At the r²SCAN level, Rh2Pt4In7Sn (No. 6) (ε_[100] = -0.8%, uniaxial) shows a V/N of 20.8 A^3/atom.